DFT results

Task: estimate the PET-OMat-S (machine-learned potential) result for a neutral Pd vacancy (next to 2 Mg, 2 Mo and 8 Pd) in MgMoPd6 [P4/mmm] (32-atom cell, from the pure elements).
Answer: E_form 1.9 eV

Task: estimate the r²SCAN+D3(BJ) result for ZnCaBaSe₃ [Cmcm].
Answer: theoretical largest energy gap near the Fermi level 2.233 eV and theoretical gap between the highest occupied and lowest unoccupied levels 2.233 eV

Task: estimate the PBEsol+U result for TlPrTe₂ [R3̄m].
Answer: magnetization M 0.5 μ_B/atom

Task: estimate the PET-OMat-S (machine-learned potential) result for Ni5PtAl2 [I4/mmm].
Answer: formation energy -0.5 eV atom⁻¹

Task: estimate the HSE06 hybrid DFT result for neutral v_Al in Al₂GaLa₅ [I4/mcm] (32-atom host supercell, chemical potentials taken from the elemental phases) (remark: doubtful: it includes the strain energy of another functional's geometry).
Answer: E_form 1.7 eV

Q: What does HSE06 hybrid DFT give for Zr2TiRh3 [Immm]?
A: The N(E) within ~0.4 eV of EF is 0.393 states/eV per atom.

Q: What does DFT (PBEsol) give for Ag₂TeI₄ [I4/m]?
A: The average electron effective mass is 0.54 mₑ.

Task: estimate the HSE06+D3(BJ) result for Se substituting for S (site 1 of 4) in WMo2SnS8 [P-6m2] (1 in 24).
Answer: energy of substitution 0.5 eV

Task: estimate the r²SCAN+D3(BJ) result for a two-dimensional structure of NpSe₃ [P2₁/m] (1 layer thick).
Answer: cleavage energy Ecl 0.4 J/m²

Task: estimate the DFT (PBEsol) result for the (0 1 0) facet of Zn₂HgSSe₂ [Imm2] (8.1 Å thick film).
Answer: conduction band minimum below the vacuum level 4.3 eV

Q: What does SCAN+rVV10 give for neutral Ru_Pd in GaPdRuZr [I4̄m2] (32-atom host supercell)?
A: The N(E) within ~0.4 eV of EF is 0.342 states/eV per atom.

Task: estimate the r²SCAN+rVV10 result for AlNi₃ [Pmmn].
Answer: N(E) within ~0.2 eV of EF 1.203 states/eV per atom

Task: estimate the HSE06 hybrid DFT result for the (1 0 0) facet of alpha-UNa₂O₄ (14.2 Å thick film).
Answer: avg. NN distance rNN 2.099 Å, distance between the top and bottom atomic planes of the slab 13.57 Å and minimum interatomic distance 1.865 Å

Q: What does r2SCAN meta-GGA give for the (010) surface of Cd4ZnSeTe4 [Cm] (4.5 Å film)?
A: The conduction band minimum below the vacuum level is 3.3 eV.

Task: estimate the DFT (PBEsol) result for O_N (site 1 of 3) in Nb₂ZrN₃ [P6̄m2] (on 1 of 24 sublattice sites).
Answer: energy of substitution -1.1 eV

Task: estimate the HISS result for B substituting for Fe (site 1 of 2) in Fe3O4 [Amm2] (1 in 18).
Answer: net spin magnetisation per cell 5 μ_B and maximum atom-resolved spin moment 4.173 μ_B